Simulation summary

Within PBEsol, LaScCu2O4 in P-3m1 (on the lattice of YScCu2O4) (remark: without LO-TO splitting) is found to have an ω_max(Γ) of 790 cm⁻¹. Na2KN9 in C2/m was studied in PET-OMat-S (machine-learned potential), where its formation energy equals -0.21 eV atom⁻¹. IrKTe2 in P-3m1 was studied in r²SCAN+D3(BJ)-ATM, where its volume equals 27.8 Å3/atom. Within HSE06, CaHgF4 in P4/mmm is found to have a lattice parameter along the a axis of 3.910 Å, a lattice parameter c of 5.541 Å, a calculated density of 6.208 g/cm^3 and a mean nearest-neighbour (NN) spacing of 2.384 Å. CoIn2SnBi in P3m1 was studied in PET-OMat-S (machine-learned potential), where its minimum optical phonon frequency ω_min at the Γ point (imaginary modes negative) equals 43.73 cm⁻¹. PbGa2MgN4 in I-42m was studied in r2SCAN, where its orientationally averaged effective hole mass (harmonic average) equals 0.291 m_0, its Voigt–Reuss–Hill shear modulus equals 75.83 GPa, its polycrystalline Young's modulus (Hill) equals 194.9 GPa, its c11 equals 202.2 GPa and its c12 equals 124.3 GPa. In2B2O4SeS in Cm was studied in r2SCAN, where its mean distance between the In site and its first-shell neighbors equals 2.628 Å. Within HSE12+SOC, CaSbN in P21/m is found to have a calculated band gap Eg of 0.00 eV. Within r2SCAN, Co6VTiSc4 in C2/m (remark: doubtful) is found to have a calculated density of 6.022 g/cm^3, a mean nearest-neighbour (NN) spacing of 2.575 Å, a lattice parameter along the a axis of 8.716 Å, a lattice parameter b of 6.129 Å, a lattice parameter c of 6.882 Å and a lattice angle β of the conventional cell of 108.5 degrees. Within PBEsol, LaMnAsO6 in P312 (on the lattice of LaMnSbO6) is found to have a largest on-site spin moment of 2.550 μB. Within PBEsol+D3(BJ), KAuO2 in Cmcm (+1.5% biaxial strain in the (001) plane) is found to have a calculated band gap Eg of 1.47 eV. Within PBEsol, Al2Sr3As3P in C2 is found to have a calculated minimum direct band gap of 1.146 eV.